First-principles data

formula & space group & case & method & remark & density of states within about 0.4 eV of the Fermi level [states/eV per atom] \\
\hline
La$_2$Rh$_3$AuSb$_4$ & #115 & neutral gold-on-antimony antisite (AuSb) (site 3 of 3), 30 atoms per supercell & HSE06 & - & 0.384 \\
CaCu6O8 & Fm-3m & Li substituting for Cu, 1 in 24 & HSE06 & doubtful: a missing or small moment may come from starting with too little spin, or none & 0.319 \\